DFT-r2SCAN gives an O atom (bonded to 2 Ga and 1 Zn; 3.58 Å from the defect) at an O vacancy holding two H (charge 0; as two H on metals; the missing O was bonded to 3 In and 1 Zn; nearest metals In at 2.1 Å, In at 2.3 Å, Zn at 2.3 Å, In at 2.4 Å and Zn at 2.9 Å) in amorphous form of InGaZnO4 (remark: not checked against measurements; a learned potential made the glass; includes a lasting rearrangement of the glass; with the core hole its sign may differ) an initial-state oxygen 1s core-electron binding energy minus its mean value in the film without defects of -0.58 eV and a ΔE_B(O 1s, initial state) with respect to the same site in the defect-free cell of 0.01 eV.